Simulation summary

Within r2SCAN on PBEsol geometries, random substitution of nitrogen by chlorine in tantalum nitride (TaN) (Fm-3m) (c = 12.0/100 per lattice site, or 24% relative to N sites only) (remark: the perfect host distorts too; the lattice partly rebuilt itself on relaxing; a cell changed shape, which a film might not allow; not fully relaxed) is found to have an approximate Ta share of the projected DOS at the Fermi level of 89 %, an approximate N share of the projected DOS at the Fermi level of 9 % and an approximate Cl share of the projected DOS at the Fermi level of 2 %.
The reaction CH3* + H* → CH4(g) (recombinative desorption) at two bonded surface atoms (Ga-CH3 and Bi-H) on otherwise clean GaAs(110) (1.35 nm² cell) was studied in RPBE//r2SCAN+rVV10 (remark: not checked against measurements), where its energy of reaction to the separated products equals -1.33 eV, its reaction energy to the adsorbed products, before desorption equals -1.19 eV and its E_des (product) equals -0.14 eV.
Within r2SCAN+rVV10, the etch step *Si + *NH2 + HBr(g) → *Si-Br + NH3(g) (HBr turning NH2 into NH3; once the site has reacted with 2 HBr) on bare β-Si3N4(0001) slab (A_cell = 1.50 nm²) (remark: not checked against measurements; a ligand bridges two atoms, which the equation doesn't show; the surface is metastable, as it has a lower form) is found to have an overall reaction energy (isolated reactants to isolated products) of -0.08 eV.
Within harmonic transition-state theory on optB88-vdW//rev-vdW-DF2, the reaction Ru(dmbd)(CO)2* → Ru(dmbd)(CO)* + CO* on Ru(10-15) (dmbd: 2,3-dimethylbutadiene) (remark: the same calculation in rev-vdW-DF2 missed its lab check on barriers; the path may not begin at the reactant's pose; no saddle, as the path falls straight to the products) is found to have a log10 of the reverse rate constant in s⁻¹ at 300 °C, per site at unit coverages of 13.1.
SiH2I2* → SiH2I* + I* on Si-terminated C54-TiSi2(111) with 10.3 Cl/nm² preadsorbed (slab cell with a surface area of 1.36 nm²) was studied in RPBE//rev-vdW-DF2 (remark: the surface itself rearranges; the layer rearranges into a higher form than its reference, and a lower one may exist; an adsorbed state may be short-lived; the layer rearranges into a lower form than its reference; the layer has a lower arrangement that the search missed; the barrier may be too high, as the path starts above the reactants' lowest state; counts from the reactant's rearranged layer; the top may be too high, as its layer is in a higher form than the reactant's; may include a further rebuilding of the surface; no saddle was found on the path), where its maximum of the proposed path's energy profile (separately adsorbed products set to zero) equals 2.26 eV.
Within rev-vdW-DF2, the band of the Si-O stretch of O bonded to Hf and Si (mixed with the Hf-O stretch of O bonded to Hf and Si; one mode per cell) at the reacting site after the step O-HfI3* + H2S → O-HfI2(SH)* + HI (earlier: HfI4 binds at O-H and loses I as HI) on (101)-oriented alpha-cristobalite SiO2 with 4.9 Q3 Si-OH surface sites per nm² (1.6 nm² per periodic cell) (remark: such values missed their lab check in r2SCAN+rVV10; the product may have lower forms) is found to have a harmonic vibrational wavenumber ν̃ of 996 cm⁻¹.
Within r2SCAN meta-GGA, Os incorporated on the N sublattice (Os_N) in titanium nitride (TiN) (Fm-3m) (chemical potentials bounded by the elemental phases or spontaneous vacancy formation, competing compounds not considered) (remark: not checked against measurements) is found to have a defect formation energy of dissolved Os, Ti-rich chemical potentials, bulk Os reference of 6.64 eV and a defect formation energy of dissolved Os, N-rich chemical potentials, bulk Os reference of 8.86 eV.
interstitial H near the interface of SiO2 on relaxed Si0.25Ge0.75(001) (d = 0.6 Å from interface 2 into Si0.25Ge0.75, q = +1: 2 Si neighbours, q = -1: 1 Si neighbours) was studied in r2SCAN meta-GGA (remark: one site in one model; one charge is only metastable; its rebonding leaves an atom further out short of a bond; the same calculation in HSE06 missed its lab check), where its trap energy E_T − E_V for the 0/-1 transition, with respect to the Si0.25Ge0.75 valence band equals -0.22 eV.
Within rev-vdW-DF2, CH3CHCH2 adsorbate on Al/Cu-terminated η2-CuAl(001) slab (axes b < c < a) is found to have a shortest C-Al distance (adsorbate C, surface Al) of 2.02 Å, a longest C-H bond length in the adsorbate of 1.11 Å and a C–C bond distance in the adsorbate of 1.53 Å.
An O atom (bonded to 2 In and 3 Zn; to 2 In and 2 Zn without the defect; 3.62 Å from the defect) at an O vacancy with one H 4.1 Å away (charge -1; as H on metal; the missing O was bonded to 2 In and 2 Zn; the metals nearest to the vacant site are Zn at 1.6 Å, In at 1.8 Å, In at 2.5 Å, In at 3.1 Å and Zn at 3.3 Å) in amorphous indium-zinc oxide (1:1 In:Zn) was studied in HSE06 on r2SCAN geometries (remark: such values missed their lab check; a learned potential made the glass; metals trap two of the electrons, and in HSE06 such forms are almost never as stable as charge +1), where its ¹⁷O QCC (C_Q) equals 0.81 MHz.
Within r2SCAN meta-GGA, the complex formed by a H interstitial and Y incorporated on the La sublattice (H_i–Y_La) in hexagonal lanthanum oxide (charge +1, C1 symmetry, local vibrational mode: the 2nd highest of 3, a bend or wag of H across its bond to O) is found to have a proportion of the vibrational mode's kinetic energy localised on the hydrogen of the defect of 0.99 and an angle between the c axis and the displacement of the defect H atom of 83 degrees.
Within HSE06 hybrid DFT, an O atom (bonded to 2 Si at 1.63 to 1.65 Å with an angle of 132°; 3.3 Å from the defect's centre; 1.8 Å into the amorphous SiO2 from the interface) at an O vacancy (charge 0; 0.4 Å into the Si0.5Ge0.5 from the interface) in a stack of SiO2 on Si0.5Ge0.5(001) pseudomorphic to Si (remark: one small model of the interface; the alloy is an ordered stand-in) is found to have an oxygen partial atomic charge (IAO scheme, ground state) of -0.91 e.
Within transition-state theory with Eckart tunneling on r2SCAN-D4//ωB97X-D3(BJ), the gas-phase silylation Sc(Me-amd)3 + SiH4 → Sc(Me-amd)2(SiH3) + HMe-amd (HMe-amd: N,N'-dimethylacetamidine, Me-amd: N,N'-dimethylacetamidinate) (remark: not checked against measurements) is found to have a log10 of the bimolecular rate constant in cm³/(molecule·s) at 100 °C (high-pressure limit) of -29.4, a log10 of the bimolecular rate constant in cm³/(molecule·s) at 200 °C (high-pressure limit) of -24.2, a log10 of the bimolecular rate constant in cm³/(molecule·s) at 300 °C (high-pressure limit) of -21.2 and a log10 of the bimolecular rate constant in cm³/(molecule·s) at 400 °C (high-pressure limit) of -19.8.
cubic SrTiO3 (Pm-3m) containing 6.2×10²⁰ cm⁻³ substitutional La on Sr sites (3.7% site fraction) (periodically doped with neutral impurities, r2SCAN cell parameters from before doping, excluding SOC) was studied in r2SCAN meta-GGA (remark: not checked against measurements; forms that distort the whole host were lower), where its doping-induced shift of the lowest sublevel of the split valence band edge equals -0.094 eV, its weight of the lowest split VBM level in the spectral function equals 8 %, its valence band edge shift due to doping (second split component from the bottom) equals -0.030 eV and its second-lowest-sublevel spectral weight of the split valence band edge E_v equals 91 %.
gallium in place of an copper atom in amorphous Cu50Zr50 (averaged over sites) was studied in PBEsol on r2SCAN geometries (remark: not checked against measurements; a learned potential made the glass; only 1 site gave a value; sites were chosen for an easy hop of the host's atom), where its vacancy binding energy, E_b, with a neighbouring Cu vacancy (positive if attractive) equals -0.01 eV.
Cleavage on the (100) plane of KTaO3 (Pm-3m) (cubic perovskite structure, cut between atomic planes 2.00 Å apart, with K and O outermost on one side and Ta and O on the other) was studied in r2SCAN+rVV10 on r2SCAN geometries (remark: not checked against measurements; may depend on the slab's thickness), where its relaxed work of separation W_sep in the 1×1 surface cell (both surfaces combined) equals 2.92 J m⁻² and its sum of the unrelaxed surface energies of the two cleavage faces (γ_1 + γ_2) equals 4.34 J m⁻².